Formula	System	Functional	ΔE_sub [eV]
chalcopyrite-type P2SnZn	Zr_Zn, 1 of 10 replaced	PBEsol	0.84